compound & symmetry & system & method & remark & result \\
\hline
amorphous TiO2 with 4.1 OH per nm² & - & H2 adsorbed on a full inhibitor layer of acetic acid (bound by AcOH + OH* → C2H3O2* + H2O; 4.1 per nm²), 1.46 nm² cell & transition-state theory on ωB97M-V//r²SCAN+rVV10 & r2SCAN+rVV10 missed its lab check on layers' densities and losses; one patch of a glass that a learned potential made & log10 of the rate constant for non-dissociative desorption in s⁻¹ at 150 °C 12.9; log10 of the rate constant for non-dissociative desorption in s⁻¹ at 250 °C 12.9; log10 of the rate constant for non-dissociative desorption in s⁻¹ at 350 °C 12.9; log10 of the rate constant for non-dissociative desorption in s⁻¹ at 450 °C 12.9 \\
the reaction CHC(C)C* → CHCC* + C* on Ru(10-15) & - & - & rev-vdW-DF2 & this method missed its lab check & forward activation barrier from the adsorbed reactant 0.61 eV \\
AlN(0001) slab in which three of every four top aluminum atoms carry NH$_{2}$ and the fourth carries NH$_{3}$ & - & bis(cyclopentadienyl)dihydridomolybdenum adsorbed, A = 1.00 nm² per cell & optB88-vdW//r²SCAN+rVV10 & not checked against measurements; the polar slab has an unscreened field & non-dissociative adsorption energy (negative if bound) -0.80 eV \\
thermal ALD of Rh on Rh(111) using CpRh(butadiene) followed by H$_{2}$O$_{2}$ & - & doses: 10 Pa for 2 s then 100 Pa for 10 s, with 5 s purges & a mean-field microkinetic model on r²SCAN+rVV10//rev-vdW-DF2 (worse than guessing on published processes) & this model missed its lab check; depends on steps whose barriers are unknown; the precursor already loosens a ligand as it lands; the model has no sink for the precursor's carbon, so any that stays limits growth; the slab's lower magnetic state isn't used; no growth of Rh, with solid C favoured; that may be false, as this functional puts deposition too far uphill & net Rh GPC at 100 °C 0.00 atoms/nm² \\
coincidence interface of Ir(111) with bcc Ta(110) & - & surface cell ratio 6:5, misorientation 19.5°, Ta strain ε1 = 0.8%, ε2 = -1.3% & DFT (PBEsol) & the same calculation in r2SCAN missed its lab check; an idealized interface & adhesion work 5.75 J/m2 \\
amorphous InGaZnO4 of low density (5.53 g/cm³) & - & O atom (bonded to 1 In and 2 Zn; 3.33 Å from the defect) at interstitial H (charge -1; as H on metal; nearest metals Ga at 1.7 Å, Zn at 1.8 Å, Zn at 2.1 Å, Zn at 3.3 Å and Ga at 3.7 Å) & r2SCAN meta-GGA & not checked against measurements; a learned potential made the glass; usually not the lowest form at this charge; includes a lasting rearrangement of the glass; without the cell's charged background, about 0.2 eV higher per unit of positive charge; with the core hole its sign may differ & initial-state contribution to the O 1s binding energy shift from the average over O atoms in the defect-free film -0.40 eV; initial-state oxygen 1s core-electron binding energy minus that of the same atom without the defect -0.01 eV \\
acid dissociation [Fe(NH$_{2}$OH)(H$_{2}$O)$_{5}$]²⁺ ⇌ [Fe(NH$_{2}$OH)(OH)(H$_{2}$O)$_{4}$]⁺ + H⁺ in water & - & ligand, in any protonation state: hydroxylamine & PBE0-D3(BJ)/SMD//B3LYP-D4 with no outer waters and a literature proton hydration energy & the same calculation in ωB97M-V/SMD missed its lab check; the method's mean absolute error on like measurements is 4.1 log units & ionisation constant pKa at 25 °C 6.9 \\
gas-phase reaction MoO2Br2 + Si(OCH3)(OSiH3)3 → MoO2(CH3O)Br + SiBr(OSiH3)3 & - & second reactant: a molecular model of a methoxy group; surface modeled: silica & PW6B95-D3(BJ)//ωB97X-D3(BJ) & not checked against measurements & molar reaction enthalpy Δ$_{r}$H at T = 298 K 34.8 kJ mol⁻¹ \\
CH$_{2}$ on α-cristobalite SiO$_{2}$(101) with 4.9 single silanols per nm² & - & coverage 0.61 per nm², reacted: CH3 (with H from the surface, on O) & RPBE-D3//r²SCAN+rVV10 & the same calculation in r2SCAN+rVV10 missed its lab check; other products may be lower & adsorption energy of the reacted state relative to the gas-phase molecule (negative if exothermic) -3.81 eV \\
an isolated pair of neutral Pd and Ta atoms & - & lowest electronic state found, classical scattering by the repulsive part of the potential, by centre-of-mass energy & scalar-relativistic PBE0 & not checked against measurements & σ$_{MT}$(E = 100 eV) 4.85 Å²; σ$_{MT}$(E = 300 eV) 3.27 Å²; σ$_{MT}$(E = 1000 eV) 1.95 Å²; σ$_{MT}$(E = 3000 eV) 1.11 Å² \\
gas-phase protolysis Ru(dmpd)2 + HCl → Ru(dmpd)Cl + Hdmpd & - & Hdmpd: 2,4-dimethyl-1,3-pentadiene, dmpd: 2,4-dimethylpentadienyl & r²SCAN-D4//ωB97X-D3(BJ) & the same calculation in ωB97M-V missed its lab check on activation energies & H(TS) − ΣH(isolated starting reactants) at 298 K for step 2 of 2 on the singlet path 32.8 kJ mol⁻¹ \\
CH$_{3}$NCH$_{2}$(a) → CH$_{3}$NCH(a) + H(a) on the Si-terminated (111) face of CoSi$_{2}$ & - & - & r²SCAN+rVV10//rev-vdW-DF2 & the same calculation in rev-vdW-DF2 missed its lab check & forward activation barrier from the adsorbed reactant 0.76 eV; transition-state energy referenced to the vapour-phase reactant -1.01 eV \\
Co-doped tetragonal (P42/nmc) ZrO$_{2}$ with Co on 3.12% of cation sites and compensating vacancies on 1.56% of O sites & - & fully relaxed, single Zr$_{31}$CoO$_{63}$ SQS & r2SCAN meta-GGA & not checked against measurements & calculated E$_{gap}$ (counting any defect levels) 2.4 eV \\
amorphous oxide of In and Zn in the atomic ratio 1:1 & - & O atom (bonded to 1 In and 4 Zn; 2.67 Å from the defect) at interstitial H (charge -1; as a hydroxyl; nearest metals Zn at 2.5 Å, Zn at 2.5 Å, Zn at 2.6 Å, In at 2.6 Å and In at 2.6 Å) & HSE06 on r²SCAN geometries & such values missed their lab check; a learned potential made the glass; metals trap two of the electrons, and in HSE06 such forms are almost never as stable as charge +1 & nuclear quadrupole coupling constant C_Q of ¹⁷O 3.26 MHz \\
nitrogen substituted for oxygen at the 180° domain wall on the (11$\bar{2}$0) plane of LiNbO$_{3}$ (space group R3c) & - & for the Y wall, with a charge--1 defect at (0.25, 0.625, 0.875) in rhombohedral coordinates of the non-polar parent and a wall defect density of 1 per 82 Å² & r²SCAN+rVV10 & not checked against measurements; uncorrected for its images' field, which can attract the wall & activation energy of the single wall step that crosses the defect, taken in the easier direction 0.099 eV; energy barrier for the domain wall to step through the defect in the harder direction 0.221 eV; largest overall uphill energy for the domain wall to get past the defect, easier of the two directions 0.399 eV; maximum cumulative energy rise as the domain wall passes the defect, harder direction 0.431 eV \\
gaseous SeH(NMe2) & - & name: (dimethylamido)hydridoselenium & PBE0-D3(BJ)//ωB97X-D3(BJ) & not checked against measurements & IP_vert 8.84 eV; adiabatic IE 7.56 eV; adiabatic electron affinity EA_ad (anion fragments into a weakly bound complex) 0.55 eV; negative-ion vertical detachment energy (ion made up of loosely held fragments) 2.50 eV \\
CO adsorbed on Ir(111), with a quarter layer of O in fcc hollows (2×2) & - & coverage 0.98 per nm², intact & vdW-DF2 & - & shortest adsorbate–surface C–Ir distance 1.88 Å \\
1T-HfSe$_{2}$ (monolayer, free-standing), defect: Hf adatom & - & - & HSE06 hybrid DFT & the spin is unsure; such sites, shapes and spins missed their lab check & total spin moment, charge state +1 1 μ_B \\
pseudomorphic Re on bare ZrN(100) & - & - & rev-vdW-DF2 & the same calculation in r2SCAN+rVV10 missed its lab check on wetting & ΔE$_{f}$ (ML 1) per atom vs. unstrained bulk metal, negative for wetting 2.67 eV; layer 2 addition energy per atom, relative to the equilibrium bulk metal -0.99 eV; layer 3 addition energy per atom, relative to the equilibrium bulk metal 0.56 eV; change in surface free energy from the first ML at 0 K, with the metal chemical potential set to the bulk metal 4.08 J/m2; E$_{b}$ per atom at 1 ML vs. free atoms (positive = bound) 5.41 eV \\
*SiH$_{2}$F → *SiHF + *H on the Si/Ti-terminated Ti$_{5}$Si$_{3}$(0001) facet & - & - & harmonic transition-state theory on RPBE//rev-vdW-DF2 & the program warned about an electronic state & base-10 logarithm of the forward reaction rate constant in s⁻¹ at 200 °C 5.4; base-10 logarithm of the forward reaction rate constant in s⁻¹ at 300 °C 6.7; base-10 logarithm of the forward reaction rate constant in s⁻¹ at 400 °C 7.7 \\
intact O$_{2}$ molecule in the interstitial space of amorphous In–Ga–Zn oxide (In/Ga/Zn = 5/1/3) & - & site next to a void, relaxing at q = 0 to triplet O$_{2}$ with one O–In bond of 2.59 Å and no metal bond on the other O & r2SCAN meta-GGA & a learned potential made the glass; not checked against measurements, and a related check on crystals missed; one site in one model; in a larger cell the conduction band may take its electrons & effective correlation energy U 0.61 eV \\
amorphous HfO$_{2}$ with 6.7 OH groups/nm² & - & O atom (bonded to O and 2 Hf of the surface) of adsorbed atomic O, adsorption density 0.84 nm⁻² & PBEsol ΔSCF on r²SCAN+rVV10 geometries & its lab check passed, but had no case like this; one small patch, and a learned potential made the glass; a bond of the surface opens; less sure, as electrons probably drifted into a level that the hole pulls down & O 1s core-electron binding energy (CEBE) from the adsorbate-free substrate's vacuum level on a scale anchored to one measured line 536.54 eV; O 1s core-level shift with respect to the substrate line 2.03 eV \\
amorphous WO3 with 4.1 OH per nm² (a model of tungsten's native oxide) & - & reaction O-H* + RuCpEt(CO)2 → O-Ru(C5H5)(CO)2* + C2H6 (RuCpEt(CO)2 = dicarbonyl(cyclopentadienyl)(ethyl)ruthenium), 1.46 nm² cell, gas at 10 Pa & transition-state theory on r²SCAN+rVV10 & not checked against measurements; one patch of a glass that a learned potential made & activation energy from the local Arrhenius slope for gaseous product desorption at 250 °C 0.19 eV; log10 of the attempt frequency for desorption of the volatile product in s⁻¹ at 250 °C 13.8; base-10 logarithm of the product desorption rate constant in s⁻¹ at 250 °C 12.0 \\
pristine cobalt (0001) substrate & - & Mo atom (in Cl3Mo; bonded to 3 Cl, and to 2 Co of the surface) of the adsorbed product of the step MoCl4* → MoCl3* + Cl* (earlier: MoCl5 dissociates at its bond to Cl), adsorption density 1.19 nm⁻² & r²SCAN ΔSCF on r²SCAN+rVV10 geometries & its lab check passed, but had no case like this; its calibration, in a metal, may not carry over; the product may have lower forms; about the mean of a spin-split line; less sure for a transition metal in a compound & Mo 3d5/2 core-level binding energy (CLBE, Fermi-level reference, aligned to one measured peak) 228.30 eV \\
gas-phase dissociative electron attachment e⁻ + GeHMe2 → GeHMe⁻ + CH3 & - & - & PBE0-D3(BJ)//ωB97X-D3(BJ) & not checked against measurements & minimum energy thermochemically required for the reaction at 0 K 1.36 eV \\
planar-constrained hexagonal h-Ga$_{0.75}$Sc$_{0.25}$N with 12.5% of the cations replaced by B & - & fully relaxed, single Ga$_{30}$Sc$_{12}$B$_{6}$N$_{48}$ SQS & r2SCAN meta-GGA & not checked against measurements & relative energy (wurtzite phase = 0) 255.5 meV per formula unit \\
pristine (110) facet of W & - & ordered monolayer of the amine C4H11N (R-NH2 → RNH2*, R = butyl), packing density 4.72 molecules/nm², 1 per supercell & BEEF-vdW on rev-vdW-DF2 geometries & this kind of calculation missed its lab check; such changes were mostly too negative & overlayer-induced change in work function ΔW -2.91 eV \\
hexagonal tantalum(III) nitride & P$\bar{6}$m2, #187 & fluorine diffusing interstitially, fastest diffusion direction [001], 1 bar F$_{2}$, dilute limit assumed, compound formation neglected & RPBE + harmonic transition-state theory on rescaled r²SCAN geometries and vibrations & not checked against measurements; a lower path may have been missed & log₁₀[Φ/(atoms m⁻¹ s⁻¹)] at 100 °C -48.7; log₁₀[Φ/(atoms m⁻¹ s⁻¹)] at 400 °C -19.1; log₁₀[Φ/(atoms m⁻¹ s⁻¹)] at 800 °C -5.3 \\
bare TiN(100) slab & - & reaction [C6H5N]H* + WF6 → [C6H5N]WF5* + HF at a full inhibitor layer of aniline (bound by aniline → C6H6N* + ½ H2; 4.5 per nm²), less one molecule per cell,, A = 1.78 nm² per cell & r²SCAN+rVV10 & not checked against measurements; the top may be a constrained point on the way into the layer & energy of the transition state with respect to the separated reactants -0.26 eV \\
gas-phase reaction InH2(NHtBu) → InH2(NH2) + Me2C=CH2 & - & - & PBE0-D3(BJ) & not checked against measurements & enthalpy of activation, ΔH‡, at T = 298 K for one step 267.6 kJ mol⁻¹; entropy of activation at 298 K and 1 bar (one step) 10 J/(mol K) \\
amorphous Al2O3 with 7.2 OH per nm² & - & reaction O-H* + MoO2Cl2 → O-MoO2Cl* + HCl at a full inhibitor layer of (dimethylamino)trimethylsilane (bound by SiMe3(NMe2) + H* → SiC3H9* + C2H7N; 2.7 per nm²), less one molecule per cell,, 1.11 nm² cell, gas at 10 Pa & transition-state theory on r²SCAN+rVV10 & not checked against measurements; one patch of a glass that a learned potential made; the slab has a lower form; with estimated vibrations & log10(r$_{net}$ / s⁻¹) per site at 250 °C, competing reactions neglected 4.2; log10(r$_{net}$ / s⁻¹) per site at 400 °C, competing reactions neglected 4.1; log10(r$_{net}$ / s⁻¹) per site at 550 °C, competing reactions neglected 3.9 \\
tetragonal copper dialuminide & I4/mcm, #140 & bound Br–vacancy pair, with the vacancy on the Al site,, Br coordinated by 6 Al and 4 Cu, vacancy formation energy included, Br from HBr releasing H$_{2}$, removed Al referenced to elemental Al & r2SCAN meta-GGA & not checked against measurements & E$_{sol}$ (no ZPE) 2.42 eV; ZPE-corrected solution energy 2.41 eV \\